First-principles data

## K₂N₆TaZr [P4/mmm, No. 123], P4/mmm configuration, 33% heteroatomic pairs
PET-MAD-S 1.6 (machine-learned potential) results
cell volume per atom: 14.9 Å3/atom